Q: What does rev-vdW-DF2//r2SCAN+rVV10 give for the removal of one surface atom as Cu(g) on copper (100) surface, bare before adsorption, with 1.0 × 10¹⁴ H atoms/cm² adsorbed (in-plane supercell area: 1.01 nm2) (remark: not checked against measurements; an upper bound)?
A: The energy required for removal at the least strongly held site found, any ligands being taken from the surface is 4.01 eV.

Task: estimate the RPBE//r2SCAN+rVV10 result for the removal of one surface atom as SiCl4(g) on mixed H/Cl-terminated Si(100)-(2×1), made from the one-H-per-dimer-atom surface by replacing 6.8 H per nm² with Cl (in-plane supercell area: 1.18 nm2) (remark: not checked against measurements; an upper bound).
Answer: energy required for removal at the least strongly held site found, any ligands being taken from the surface 4.32 eV

Q: What does r2SCAN+rVV10 give for the removal of one surface atom as GeBr(g) on Si0.5Ge0.5(100)-(2×1), with one H on each dimer atom, after replacing 6.5 H per nm² by Br (1.23 nm² cell) (remark: not checked against measurements; an upper bound; one random arrangement of the alloy)?
A: The energy required for removal at the least strongly held site found, any ligands being taken from the surface is 5.10 eV.

Task: estimate the HSE06//r2SCAN+rVV10 result for the removal of one surface atom as ZnF2(g) on rearranged OH-terminated amorphous InGaZnO4 after adsorption of 5.2 HF/nm² (in-plane supercell area: 1.16 nm2) (remark: not checked against measurements; a rebuilt layer, which a real surface needn't reach; an upper bound; one patch of a glass that a learned potential made).
Answer: energy required for removal at the least strongly held site found, any ligands being taken from the surface 2.93 eV

Task: estimate the r2SCAN+rVV10 result for the removal of one surface atom as H2O(g) on originally adsorbate-free amorphous HfO2 following an uptake of 5.0 HBr per nm² (in-plane supercell area: 1.20 nm2) (remark: not checked against measurements; a rebuilt layer, which a real surface needn't reach; an upper bound; one patch of a glass that a learned potential made).
Answer: energy required for removal at the least strongly held site found, any ligands being taken from the surface 1.25 eV

Q: What does RPBE//r2SCAN+rVV10 give for the removal of one surface atom as AlF(g) on aluminum (111) surface, bare before adsorption, with 10.9 × 10¹⁴ F atoms/cm² adsorbed (in-plane supercell area: 0.83 nm2) (remark: not checked against measurements; a rebuilt layer, which a real surface needn't reach; an upper bound)?
A: The energy required for removal at the least strongly held site found, any ligands being taken from the surface is 1.36 eV.

Task: estimate the RPBE//r2SCAN+rVV10 result for the removal of one surface atom as GeF(g) on initially clean Ge(100)-p(2×2) with buckled dimers after adsorption of 3.1 F atoms per nm² (in-plane supercell area: 1.28 nm2) (remark: not checked against measurements; an upper bound).
Answer: energy required for removal at the least strongly held site found, any ligands being taken from the surface 2.97 eV

Q: What does r2SCAN+rVV10 give for the removal of one surface atom as SiCl4(g) on rearranged form of α-cristobalite SiO2(101) with NH2, after replacing 4.9 NH2 per nm² by Cl (in-plane supercell area: 1.63 nm2) (remark: not checked against measurements; an upper bound; the surface is metastable, as it has a lower form)?
A: The energy required for removal at the least strongly held site found, any ligands being taken from the surface is 13.31 eV.

Q: What does RPBE//r2SCAN+rVV10 give for the removal of one surface atom as SiH(g) on 4H-SiC(0001), with one H on each top Si atom (in-plane supercell area: 0.98 nm2) (remark: not checked against measurements; an upper bound; on the hexagonally stacked one of this polytype's two terraces)?
A: The energy required for removal at the least strongly held site found, any ligands being taken from the surface is 8.96 eV.